DFT results

monoclinic HKSn (P21/m) by DFT (r2SCAN) => formation enthalpy -0.27 eV/atom
tetragonal ordered Fe4CoSn0.5Si0.5 (I4/mmm) by DFT (LDA) => computed energy band gap 0.00 eV
triclinic ClFPtTe (P-1) by rev-vdW-DF2 => formation enthalpy -0.88 eV/atom
Al5As4Sb (R3m) by DFT (r2SCAN) => lowest Γ-point phonon frequency excluding acoustic modes (imaginary reported as negative) 47.35 1/cm
tetragonal GaO4Ta (I41md) by PET-OMAD-S (machine-learned potential) => elastic stiffness constant C44 100.7 GPa, Poisson's ratio (Voigt–Reuss–Hill average) 0.318, longitudinal sound velocity v_l (polycrystalline) 6.422 km/s, transverse wave speed c_T in a polycrystalline solid 3.321 km/s, elastic Debye temperature θ_D 499.6 K
trigonal BrNaO6Pd (P312) by DFT (r2SCAN) (remark: doubtful: two programs disagree under PBEsol) => harmonic average of the effective mass of holes over crystal directions 8.642 mₑ
Y6Ge3Se2S (C2/m) by SOGGA => V/N 23.2 A^3/atom
rhombohedral ordered InP0.25Sb0.75 (R3m), on the lattice of Ga4PSb3 by DFT (r2SCAN) => lowest Γ-point phonon frequency excluding acoustic modes (imaginary reported as negative) -25.34 1/cm